According to HSE, Rh$_3$Ru [I4/mmm] has a density of electronic states g(E) within roughly 0.2 eV on either side of the Fermi level of 0.886 states/eV per atom and a Fermi velocity averaged over the Fermi surface of 6.288 10⁵ m/s.
According to HISS+SOC, Sn$_3$SSe$_2$ [C2/m] (using the Pb$_3$SSe$_2$ cell parameters) (remark: doubtful: so small a gap may close between the k-points) has a calculated E$_g$ of 0.1 eV.